otherwise H-covered Si(001)-2×1, gain peak (mostly the Si-H stretch of SiH bonded to two Si) in the infrared difference spectrum (after less before, reacting groups only, field normal to the surface, 20 cm-1 line width) of the step Cl* + H* → HCl(g) (with both atoms from the first of two neighbouring top atoms that aren't dimerised (SiH-Cl and SiH-H); each site atom also has an outer H), 2.4 nm² cell by r²SCAN+rVV10 (remark: the product may have lower forms) → harmonic wavenumber 2167 cm-1